Computed values

## (11-20)-oriented BaZn2Sb2 surface (space group P-3m1, trigonal), 9.1 Å thick layer
rMS-RPBEl results
remark: doubtful: it includes the strain energy of another functional's geometry
surface energy: 0.30 J/m²